{"compound": "the reaction CHCHCHCO* → CCHCHCO* + H* on Ru(0001)", "method": "optB88-vdW//rev-vdW-DF2", "remark": "the same calculation in rev-vdW-DF2 missed its lab check", "intrinsic activation energy of the surface step, from the adsorbed reactant [eV]": 0.29}
{"compound": "decomposition of adsorbed SiH2OH to adsorbed SiH2 and adsorbed OH on the Mo(110) surface", "method": "RPBE//rev-vdW-DF2", "intrinsic activation energy of the surface step, from the adsorbed reactant [eV]": 0.71}